Simulation summary

With r2SCAN, we obtain for a neutral P-on-As antisite in InGaPAs (C222) (under -2.4% of biaxial strain in the (110) plane (on the ordered crystal's own axes), 32-atom cell, from the pure elements) (remark: doubtful: it includes the strain energy of another functional's geometry) a formation energy of -0.03 eV.

Calculations on a neutral Se vacancy in a sheet of SSb2SeTe (relative to the pure elements, supercell of 35 atoms) with PET-OMat-S (machine-learned potential) yield a formation energy of 1.35 eV.

Calculations on a neutral Ge interstitial in CGe3Si4 (Amm2, #38) (relative to the pure elements, supercell of 32 atoms) with PBE (remark: doubtful: it includes the strain energy of another functional's geometry) yield a formation energy of 0.78 eV.

Calculations on a neutral Te vacancy (site 1 of 5) in AlCuSb2Te5 (P3m1, #156) (relative to the pure elements, supercell of 36 atoms) with PET-OMAD-S (machine-learned potential) (remark: doubtful: it includes the strain energy of another functional's geometry) yield a formation energy of 2.00 eV.

Calculations on a neutral Pt vacancy (next to 10 Pt and 2 Ti) in Pt8Ti (I4/mmm, #139) (27-site supercell, μ_Pt at the Pt-rich limit) with r2SCAN (remark: doubtful: it includes the strain energy of another functional's geometry) yield a formation energy of 1.16 eV.

With PET-OMat-S+D3(BJ) (machine-learned potential), we obtain for a neutral S vacancy (site 5 of 5) in ordered W0.5Mo0.5S1.25Se0.75 (P3m1, #156) (relative to the pure elements, supercell of 36 atoms) a formation energy of 3.69 eV.

Calculations on a neutral S-on-Mo antisite defect in a sheet of MoS6W2 (relative to the pure elements, supercell of 36 atoms) with MACE-MPA-0 (machine-learned potential) yield a formation energy of 5.00 eV.

With PBE, we obtain for a neutral S vacancy (next to 2 Hf and 1 Zr) in a sheet of Hf2S6Zr (relative to the pure elements, supercell of 27 atoms) (remark: doubtful) a formation energy of 3.25 eV.

With LDA, we obtain for neutral interstitial F in ordered W0.5Mo0.5Te2 (P-6m2, #187) (relative to the pure elements, supercell of 24 atoms) (remark: doubtful: it includes the strain energy of another functional's geometry) a formation energy of -1.71 eV.

With r2SCAN, we obtain for a neutral Si interstitial in AgIrSi2 (Pmn21, #31) (relative to the pure elements, supercell of 32 atoms) (remark: doubtful: it includes the strain energy of another functional's geometry) a formation energy of 1.53 eV.

Calculations on a neutral Zr vacancy in PtSiZr (Pnma, #62) (relative to the pure elements, supercell of 24 atoms) with PBE yield a formation energy of 3.77 eV.

With PBE+D3(BJ), we obtain for a neutral In-on-Ga antisite defect in ordered In0.5Ga0.5S (P-6m2, #187) (relative to the pure elements, supercell of 32 atoms) a formation energy of 0.27 eV.